CsAgPaTe4 (space group P2_1/m, #11); r²SCAN+rVV10; density of states at the Fermi energy 0.19 per eV per atom
PdCu5Al6 (space group Cmmm); r²SCAN; density of states at the Fermi energy 0.19 per eV per atom
FeCo5 (space group P-1, #2); r²SCAN; density of states at the Fermi energy 0.81 per eV per atom
CaHfBi2 (space group R-3m, #166); r²SCAN+rVV10; density of states at the Fermi energy 0.19 per eV per atom
W5Ge3 (space group I4/mcm); r²SCAN; density of states at the Fermi energy 0.50 per eV per atom
Sc4Ru5In (space group P4/mmm, #123); r²SCAN; density of states at the Fermi energy 0.82 per eV per atom
Ti5MoC6 (space group C2/m, #12); r²SCAN; density of states at the Fermi energy 0.31 per eV per atom
C15 GdFe2; r²SCAN; density of states at the Fermi energy 0.85 per eV per atom
Y2Mg3Al2 (space group Cmmm); r²SCAN; density of states at the Fermi energy 0.47 per eV per atom
Sc2ZrGaN (space group P4/mmm); r²SCAN; density of states at the Fermi energy 0.46 per eV per atom
BaLaGa (space group P4/nmm, #129); r²SCAN+rVV10; density of states at the Fermi energy 0.82 per eV per atom
Ba5In2Ga (space group Pbam); r²SCAN; density of states at the Fermi energy 0.73 per eV per atom
Mg7Zr2 (space group P-31m, #162); r²SCAN; density of states at the Fermi energy 0.47 per eV per atom
CaMg2Au2Al2 (space group R-3m, #166); r²SCAN; density of states at the Fermi energy 0.37 per eV per atom
Ti8Ga4CN3 (space group P-3m1); r²SCAN; density of states at the Fermi energy 0.41 per eV per atom
Ca2YPd3 (space group Cmmm, #65); r²SCAN; density of states at the Fermi energy 0.43 per eV per atom
Sc2Ga3 (space group Cmcm); r²SCAN; density of states at the Fermi energy 0.45 per eV per atom
Nb4InB2S (space group P-6m2); r²SCAN; density of states at the Fermi energy 0.31 per eV per atom
CrNiB (space group C2/m); r²SCAN; density of states at the Fermi energy 0.43 per eV per atom
Zr6Rh5Ir (space group Immm, #71); r²SCAN; density of states at the Fermi energy 0.80 per eV per atom
Y4ZrIn5 (space group P4/mmm, #123); r²SCAN; density of states at the Fermi energy 0.61 per eV per atom
LaMg5Ga3 (space group Cmcm, #63); r²SCAN; density of states at the Fermi energy 0.36 per eV per atom
Rh2SiSb (space group Pmn21); r²SCAN; density of states at the Fermi energy 0.21 per eV per atom
Sc2Rh2In3 (space group C2/m, #12); r²SCAN; density of states at the Fermi energy 0.47 per eV per atom
LaRhS (space group P-6m2); r²SCAN; density of states at the Fermi energy 0.095 per eV per atom
Ni2AuSi4 (space group R-3m); r²SCAN; density of states at the Fermi energy 0.20 per eV per atom
Rb4NpSe5 (space group I4, #79); r²SCAN+rVV10; density of states at the Fermi energy 0.56 per eV per atom
ScNbNi14 (space group P4/mmm); r²SCAN; density of states at the Fermi energy 1.05 per eV per atom
BaCa2Au2 (space group I4/mmm, #139); r²SCAN; density of states at the Fermi energy 0.57 per eV per atom
Bi2In2Se5 (space group P-3m1); r²SCAN+rVV10; density of states at the Fermi energy 0.16 per eV per atom
Ni5Zn4 (space group I4/mmm); r²SCAN; density of states at the Fermi energy 0.56 per eV per atom
Zn5Ga4Al (space group Pmmn, #59); r²SCAN; density of states at the Fermi energy 0.27 per eV per atom